Simulation summary

When Br substituting for one Mo atom at a depth of 5.2 Å in Mo(111) is calculated with BEEF-vdW on rescaled rev-vdW-DF2 geometries (remark: the same calculation in rev-vdW-DF2 missed its lab check on pure metals), the E_sub (Br from HBr(g) − ½H2(g), Mo to Mo(s)) is 4.17 eV.
We ran B2GP-PLYP-D3(BJ)//ωB97X-D3(BJ) on gaseous MoO2(NMe2)2 (name: bis(dimethylamido)dioxomolybdenum) (remark: not checked against measurements; spin-contaminated) and found that its VIE is 8.30 eV and its first adiabatic ionization energy is 8.02 eV.
We ran RPA+rSE@PBEsol//r2SCAN+rVV10 on SiH4 adsorbed on germanium (100)-(2×1) terminated with one Cl per dimer atom (coverage 0.78 per nm², intact) (remark: not checked against measurements) and found that its ΔE_ads (negative means binding) is -0.15 eV.
When N on O's site next to a vacancy of O in alpha-Al2O3 in R-3c (charge -1, atom: N with 4 Al at 1.82 to 1.88 Å, part of the defect) is calculated with r2SCAN ΔSCF (remark: such values missed their lab check), the N 1s core-level binding energy shift relative to substitutional N on the O site in charge state -1 is 0.18 eV, the initial-state contribution to the N 1s core-level shift relative to substitutional N on the O site in charge state -1 is 0.37 eV and the core-hole screening contribution to the N 1s binding-energy shift with respect to substitutional N_O with charge -1 is -0.19 eV.